Calculated properties

the reaction Ru(CO)5* → Ru(CO)4* + CO* on Ru(0001) precovered with 10.1 O per nm² (1.59 nm² cell) was studied in r²SCAN+rVV10//rev-vdW-DF2 (remark: the same calculation in rev-vdW-DF2 missed its lab check on clean surfaces' barriers; an adsorbed state may be short-lived; the top lies below the separated reactants or products), where its activation barrier from the adsorbed reactant equals -0.06 eV.
Within optB88-vdW//rev-vdW-DF2, surface decomposition of AlClI₃* to AlClI₂* + I* on the Al termination of NiAl(100) (remark: the same calculation in rev-vdW-DF2 missed its lab check; an adsorbate has partly split) is found to have an activation barrier from the adsorbed reactant of 0.02 eV.
Within r²SCAN+rVV10//rev-vdW-DF2, the reaction Rh(acac)(cod)* → Rh(acac)* + cod* on Rh(211) precovered with 7.9 O per nm² (1.78 nm² cell, acac: acetylacetonate, cod: 1,5-cyclooctadiene) (remark: the same calculation in rev-vdW-DF2 missed its lab check on clean surfaces' barriers; the surface itself rearranges; DFT didn't follow the whole path; the slab's lower magnetic state isn't used) is found to have an activation barrier from the adsorbed reactant of 1.45 eV.
Within r²SCAN+rVV10//rev-vdW-DF2, the reaction H2* → 2 H* on Mo(110) precovered with 6.2 I per nm² (1.12 nm² cell) (remark: the same calculation in rev-vdW-DF2 missed its lab check on clean surfaces' barriers) is found to have an activation barrier from the adsorbed reactant of 0.05 eV, a reverse activation barrier from the separately adsorbed products of 1.24 eV, an energy of the transition state relative to the gas-phase reactant of -0.20 eV and an energy of the transition state less that on the clean surface, both relative to the gas of 0.25 eV.
Ir(Me-amd)(CO)₂(ads) → Ir(CH₃NC(CH₃)NCH₂)(CO)₂(ads) + H(ads) on the Ir(111) surface precovered with 7.4 Si atoms per nm² (1.61 nm² cell, Me-amd: N,N'-dimethylacetamidinate) was studied in RPBE//rev-vdW-DF2 (remark: the surface itself rearranges), where its activation barrier from the adsorbed reactant equals 1.19 eV and its energy of the transition state relative to the gas-phase reactant equals -0.16 eV.